Simulation summary

With PET-OMat-S (machine-learned potential), we obtain for Al₅PN₂Sb₂ (Imm2) a B0 of 85 GPa.